DFT results

According to r²SCAN, LaNi2Si2 (I4/mmm) (remark: doubtful: it includes the strain energy of another functional's geometry) has a ΔEf of -0.79 eV per atom.

According to MACE-MPA-0+D3(BJ) (machine-learned potential), AlScO3 (P3m1) has a ΔEf of -3.34 eV per atom.

According to GGA-PBE, Ir9Ni3C5 (P-62m) has a ΔEf of 0.56 eV per atom.

At the LDA level, TaRuN (P4/nmm) (remark: doubtful: it includes the strain energy of another functional's geometry) shows a ΔEf of -0.83 eV per atom.